DFT results

We ran r2SCAN meta-GGA on the complex formed by a vacancy on the O sublattice and a H interstitial defect in alpha-alumina (net charge +1 e) (remark: the H fills the vacancy) and found that its Al Bader charge averaged over 2 atoms located 1.9 Å from the center of the defect is 2.49 e, its Al Bader charge averaged over 2 atoms located 2.1 Å from the center of the defect is 2.50 e, its O Bader charge averaged over 2 atoms located 2.5 Å from the center of the defect is -1.68 e, its O Bader charge averaged over 2 atoms located 2.6 Å from the center of the defect is -1.68 e, its O Bader charge averaged over 4 atoms located 2.7 Å from the center of the defect is -1.67 e and its O Bader charge averaged over 3 atoms located 2.8 Å from the center of the defect is -1.67 e.